[GGA-PBE] In₂Ga₂ScAlN₆ (P1) (remark: doubtful: it includes the strain energy of another functional's geometry): excess enthalpy over a mechanical mixture of P21 InGaAlN₃ and P21 InGaScN₃ = 11.95 meV per atom